Computed values

r2SCAN+rVV10 run on substrate-free Hf0.5Zr0.5O2 film with a thickness of 8 cation layers, cut parallel to the (101) plane of the polar Pca21 crystal, polar axis c, Hf and Zr in alternate planes, at -3% biaxial strain, with 1 × (OH⁻ added on the positive face and H⁺ added on the negative face) per 35 Å² cell (remark: not checked against measurements; rough, as the bare film leaves this phase) finished: energy change from the bare film (per pair of charges put on the faces, taking up H2O, negative if favorable) = -3.275 eV